Formula	Space group	Case	Method	Remark	Result
quartz (SiO$_{2}$)	P3$_{2}$21	As$_\text{Si}$–V$_\text{O}$, M$_{tot}$ = 0 μ_B at q = +1, M$_{tot}$ = 1 μ_B at q = 0, metastable state at q = 0	HISS	this method missed its lab check	(0/+) CTL above the VBM 5.89 eV; (0/+) CTL below the CBM 3.08 eV
ABC-type thermal ALD of Mo on Mo(110) (A = Mo(CO)6, B = HI, C = H2)	-	doses: 10 Pa for 2 s then 100 Pa for 10 s then 100 Pa for 10 s, with 5 s purges	a mean-field microkinetic model on rev-vdW-DF2 (worse than guessing on published processes)	this model missed its lab check; the model has no sink for the precursor's carbon, so any that stays limits growth; saturation is unsure, as dense layers rebuild the surface; no growth of Mo, with solid C favoured; that may be false, as this functional puts deposition too far uphill	net Mo loading per cycle at T = 100 °C 0.12 atoms/nm²
otherwise H-covered 4H-SiC(0001) with bilayer steps	-	reaction SiHCl(g) → SiHCl* (addition to dangling bonds; the Si atom bridges the two sites) at two neighbouring atoms of a step's edge (bare C and bare C), 2.62 nm² cell	transition-state theory on ωB97M-V//r²SCAN+rVV10	r2SCAN+rVV10 missed its lab check on barriers; a spin crossing wasn't calculated	log10 of the rate constant in s⁻¹ from the adsorbed state at 1100 °C 12.3; log10 of the rate constant in s⁻¹ from the adsorbed state at 1350 °C 12.3; log10 of the rate constant in s⁻¹ from the adsorbed state at 1600 °C 12.4
a Ga dangling bond (backed by three N) near the interface of SiO2 on the polar faces of Al0.25Ga0.75N	-	0.6 Å into the Al0.25Ga0.75N from interface 1, the metal face, (0001), of Al0.25Ga0.75N against SiO2, total charge 0, reaction: among the atoms of Ga• + HF, a step that breaks O-H and forms O-H	LC-ωPBE + transition-state theory with a kT/h prefactor	one path at one site in one model; a more direct path may be much lower; not checked against measurements	log10 of the backward rate constant in s⁻¹, including ZPE correction, at 125 °C 3.8; log10 of the backward rate constant in s⁻¹, including ZPE correction, at 400 °C 7.7